Calculated properties

clean Ta(110), surface Ta atom (bonded to 10 Ta, and to 2 Cl and Si of the adsorbate; 0.2 Å above the adsorbate-free surface's top heavy atom; one of 3 alike) beside reacted Si2Cl6 (split into ClSi (on Ta), 5 × Cl (on Ta) and Si (on Ta)), coverage 0.81 × 10¹⁴ cm⁻²
functional: PBEsol ΔSCF on r2SCAN+rVV10 geometries
remark: its lab check passed, but had no case like this; other products may be lower
Ta 4f7/2 binding energy (referenced to the Fermi level, calibrated to one measured line): 22.37 eV
Ta 4f7/2 chemical shift referenced to the substrate's own Ta 4f7/2 line: 0.80 eV

bare θ-TaN(0001), ending in Ta, surface Ta atom (bonded to 3 N and H, and to C of the adsorbate; level with the adsorbate-free surface's top heavy atom; one of 2 alike) beside reacted SiMe3Cl (split into C2H6Si (on Ta), CH3 (on Ta) and Cl (on Ta)), coverage 1.12 × 10¹⁴ cm⁻²
functional: PBEsol ΔSCF on r2SCAN+rVV10 geometries
remark: its lab check passed, but had no case like this; the surface is metastable, as it has a lower form; its calibration, in a metal, may not carry over; other products may be lower
Ta 4f7/2 binding energy (referenced to the Fermi level, calibrated to one measured line): 22.63 eV

HfO2(-111) (monoclinic, hydroxylated, 2.3 terminal OH nm⁻² + 2.3 bridging OH nm⁻²), Ta atom (in C12H29N3Ta; bonded to 3 N, and to 2 O of the surface) of the adsorbed product of the step O-H* + Ta(NtBu)(NEt2)3 → O-Ta(NtBu)(NEt2)2* + HNEt2, coverage 0.76 × 10¹⁴ cm⁻²
functional: PBEsol ΔSCF on r2SCAN+rVV10 geometries
remark: its lab check passed, but had no case like this; its calibration, in a metal, may not carry over; the product may have lower forms; less sure for a transition metal in a compound
Ta 4f7/2 binding energy (referenced to the vacuum level of the adsorbate-free surface, calibrated to one measured line): 29.56 eV